DFT results

| Crystal | System | Theory | P–F(leaving group) Wiberg bond index | q_IAO(central P) [e] | IAO partial charge of the leaving fluorine atom [e] | P-O WBO (bond being formed) |
|---|---|---|---|---|---|---|
| first transition state in the aqueous cleavage of the P-F bond of [PH(O)2-F]⁻ by acid hydrolysis with H3O⁺ | 3 further explicit waters, etchant at 1 mol/L, associative path; at this point: P-O forms and H transfer | ωB97M-V/SMD//B3LYP-D4 | 0.47 | 1.97 | -0.64 | 0.45 |